First-principles data

Crystal & Symmetry & System & Functional & Result \\
\hline
InAl3AsSb3 & R3m & on the lattice of GaAl3AsSb3 & DFT (PBE) & mean distance to the nearest neighbour 2.599 Å; mean distance from the In site to its 4 nearest neighbours 2.752 Å \\
TiSSe & - & sheet & DFT (PBEsol) & mean distance to the nearest neighbour 2.441 Å; height between the outermost atoms 2.971 Å; lattice constant a 3.411 Å; mean distance from the Ti site to its 6 nearest neighbours 2.469 Å \\
VSSe & P$\bar{3}$m1 & on the lattice of TiSSe & PBE+D3(BJ) & mean distance to the nearest neighbour 2.435 Å; mean distance from the V site to its 6 nearest neighbours 2.460 Å \\
barium zirconate (BaZrO$_3$) & Pm$\bar{3}$m & on the lattice of BaTiO3 & DFT (PBE) & mean distance to the nearest neighbour 2.180 Å; mean distance from the Zr site to its 6 nearest neighbours 2.014 Å \\
Ga3AlP2As2 & Pmm2 & +2% uniaxial strain along [001], other dimensions held & DFT (PBE) & mean distance to the nearest neighbour 2.435 Å; shortest distance from Al to its first shell of neighbours 2.415 Å; longest distance from Al to its first shell of neighbours 2.477 Å \\
zinc selenide (ZnSe) & R3m & on the lattice of ZnS & DFT (PBEsol) & mean distance to the nearest neighbour 2.318 Å; mean distance from the Se site to its 4 nearest neighbours 2.320 Å \\
rhombohedral barium titanate & R3m & +2% uniaxial strain along [0001], other dimensions held & DFT (PBE) & mean distance to the nearest neighbour 2.053 Å; shortest distance from O to its first shell of neighbours 1.863 Å; longest distance from O to its first shell of neighbours 1.863 Å \\
CrNbS$_2$O$_{10}$ & P4 & +3% uniaxial strain along [100], other dimensions held & DFT (PBEsol) & mean distance to the nearest neighbour 1.582 Å; shortest distance from Nb to its first shell of neighbours 1.901 Å; longest distance from Nb to its first shell of neighbours 2.082 Å \\
PbZrO3 & Pm-3m & on the lattice of PbTiO3 & r2SCAN meta-GGA & mean distance to the nearest neighbour 2.133 Å; mean distance from the Zr site to its 6 nearest neighbours 1.970 Å \\
orthorhombic molybdenum trioxide & - & +2% uniaxial strain along [100], other dimensions held & rev-vdW-DF2 & mean distance to the nearest neighbour 1.770 Å; shortest distance from Mo to its first shell of neighbours 1.684 Å; longest distance from Mo to its first shell of neighbours 1.948 Å \\
SnGeSb$_4$Te$_8$ & - & isolated sheet, +2% uniaxial strain along a shortest lattice vector, other dimensions held & DFT (PBE) & mean distance to the nearest neighbour 3.027 Å; height between the outermost atoms 10.92 Å; shortest distance from Sb to its first shell of neighbours 2.983 Å; longest distance from Sb to its first shell of neighbours 3.267 Å \\
NbTaSi$_2$ & P4/mmm & on the lattice of HfTaSi2 & r2SCAN meta-GGA & mean distance to the nearest neighbour 2.609 Å; mean distance from the Nb site to its 6 nearest neighbours 2.614 Å \\
WMoO$_6$ & - & isolated sheet, -1.6% biaxial strain in its plane & DFT (PBEsol) & mean distance to the nearest neighbour 1.792 Å; height between the outermost atoms 6.456 Å; shortest distance from W to its first shell of neighbours 1.700 Å; longest distance from W to its first shell of neighbours 1.919 Å \\
Pb$_2$Zr$_2$P$_3$Cl$_3$ & P$\bar{6}$m2 & on the lattice of Pb2Ti2P3Cl3 & DFT (PBE) & mean distance to the nearest neighbour 2.665 Å; mean distance from the Zr site to its 7 nearest neighbours 2.630 Å \\
V$_3$MoNi$_8$ & C2/m & +1.2% shear strain between [001] and [010] & DFT (PBEsol) & mean distance to the nearest neighbour 2.483 Å; shortest distance from Ni to its first shell of neighbours 2.477 Å; longest distance from Ni to its first shell of neighbours 2.576 Å \\
Sn$_2$HfSiO$_8$ & Cmm2 & on the lattice of Sn2GeSiO8 & DFT (PBEsol) & mean distance to the nearest neighbour 1.866 Å; mean distance from the Hf site to its 6 nearest neighbours 2.025 Å \\